Simulation summary

With r2SCAN, we obtain for CuIn₃P₂S₂ (P4̄m2) an atomic volume of 23.5 Å^3/atom. With r2SCAN, we obtain for Sc₂Ni₂Sn (Cmmm) a lowest ω_opt(Γ) (< 0 if imaginary) of 100.5 cm^-1.